First-principles data

GaAl2P2As (space group Imm2) by WC => volume 21.5 Å³ per atom
BiInHg2Sr (space group C2/m), (010) biaxial strain, ε = +2% by MACE-MPA-0 (machine-learned potential) => volume 31.0 Å³ per atom
Si2SO3 (space group P1), P1 order with 42% unlike pairs by DFT (r2SCAN) => volume 16.6 Å³ per atom
GeSb4Se7 (space group P-3m1), external pressure of 2 GPa by vdW-DF3-opt2 => volume 25.0 Å³ per atom
RuPt9Mg2 (space group P4/mmm) by hybrid DFT (HSE06) => volume 14.9 Å³ per atom
Pd2SrSi2 (space group P4/nmm) by DFT (PBEsol) => volume 18.1 Å³ per atom
RhFeBaO6 (space group P312), external pressure of 1.5 GPa by CHGNet 0.3.0 (machine-learned potential) => volume 14.6 Å³ per atom
Al4GaN2As3 (space group I-4m2) by r2SCAN+D3(BJ) => volume 16.6 Å³ per atom